Si: silicon with 1 C and 2 Si added, in charge state +2, structure 207982 / PBEsol / total energy change from the initial state: 0.21 eV
HfO2: polar orthorhombic HfO2 with 2 Si and 2 H added, and 2 Hf removed, structure 8ab884 / PBEsol / total energy change from the initial state: -1.83 eV